With DFT (PBEsol), we obtain for Ti substituting for Sn in Ruddlesden-Popper Ba2SnO4 (I4/mmm) (1 in 5) a ΔE_sub of -4.45 eV.

With DFT (PBEsol), we obtain for monoclinic PdZrGe (P2₁/m) a formation enthalpy of -0.98 eV atom⁻¹.

With r2SCAN+SOC, we obtain for the orthorhombic Pt₂Mg₅Ba (010) surface (Immm) (12.2 Å slab) (remark: doubtful: it includes the strain energy of another functional's geometry) a surface energy σ of 0.77 J/m^2.

Calculations on KH2MnPO5 (Pmn21) with DFT (r2SCAN) (remark: not the ground state) yield a net magnetization of 0.50 μ_B/atom.

With DFT (r2SCAN), we obtain for the neutral V(Sr) defect in tetragonal strontium orthogermanate (Sr₂GeO₄) (I4/mmm) (supercell size: 35 atoms, reference: pure elements) (remark: doubtful: it includes the strain energy of another functional's geometry) a formation enthalpy of 9.21 eV.

Calculations on tetragonal Zn₄Cu₅Ag (P4/mmm) with hybrid DFT (HSE06) yield a calculated electronic band gap of 0.00 eV.

Calculations on the hexagonal Cu₂NiCo₃ (11-20) surface (P-6m2) (4.9 Å slab) with DFT (PBEsol) yield a net magnetization of 0.95 μ_B/atom.

With r2SCAN+D3(BJ), we obtain for the neutral V(Se) defect (site 2 of 5) in trigonal Pt₂SnSSe₅ (P3m1) (36-site supercell) a calculated E_LUMO − E_HOMO of 0.163 eV.

With DFT (r2SCAN), we obtain for I substituting for Te (site 3 of 4) in Hg2Zn3SeTe4 (Cm) (1 in 12) a ΔE_sub of 0.83 eV.

Calculations on the Nb(Ta) defect in cubic Ta₄Ba₃O₁₂ (Im-3m) (1/8 substitution) with optB88-vdW yield a density of states within about 0.4 eV of the Fermi energy of 0.179 states/eV per atom.

With hybrid DFT (HSE06), we obtain for monoclinic OsRuPO₅ (C2/c) a density of states within about 0.4 eV of the Fermi energy of 0.051 states/eV per atom.

Calculations on the rhombohedral PtMnF₆ (10-10) surface (R-3) (4.5 Å slab) with DFT (PBEsol) (remark: not the ground state) yield a net magnetization of 0.46 μ_B/atom.

With r2SCAN+rVV10, we obtain for the neutral Seᵢ defect in rhombohedral GeSb₂Se₄ (R3m) (supercell size: 28 atoms, reference: pure elements) (remark: doubtful: it includes the strain energy of another functional's geometry) a formation enthalpy of 1.55 eV.

With hybrid DFT (HSE06), we obtain for the trigonal VMnRbBr₆ (11-20) surface (P312) (6.7 Å slab) an electron affinity (EA) of 4.73 eV.

With SevenNet-0+D3(BJ) (machine-learned potential), we obtain for the neutral Oᵢ defect in hexagonal AuYO₂ (P6₃/mmc) (supercell size: 32 atoms, reference: pure elements) a formation enthalpy of -0.13 eV.

Calculations on the orthorhombic Ga₃PAs₂ (110) surface (C222₁) (15.9 Å slab) with HISS+SOC yield a calculated electronic band gap of 1.71 eV.